Simulation summary

YMoO3 (Pnma), (010) surface
functional: r2SCAN+U
remark: may be polar
specific surface energy: 1.90 J/m^2